The reaction [C4H9S]* + Ti(NMe2)4 → NMe2* + [C4H9S]Ti(NMe2)3 (Ti(NMe2)4 = tetrakis(dimethylamido)titanium) at a full inhibitor layer of butanethiol (bound by BuSH → C4H9S* + ½ H2; 5.7 per nm²) on bare Ru(0001) (1.57 nm² cell, gas at 10 Pa) was studied in transition-state theory on rev-vdW-DF2//r2SCAN+rVV10 (remark: not checked against measurements; a structure isn't fully relaxed; a surface atom is drawn up, over an unknown barrier; an inhibitor lifts off the surface, over an unknown barrier; from a constrained structure, not a true saddle; its electronic state is in doubt; the final products' energy is unknown; with estimated vibrations), where its log10(r<sub>net</sub> / s⁻¹) per site at 150 °C, competing reactions neglected equals -84.4, its log10(r<sub>net</sub> / s⁻¹) per site at 250 °C, competing reactions neglected equals -69.6 and its log10(r<sub>net</sub> / s⁻¹) per site at 350 °C, competing reactions neglected equals -59.5.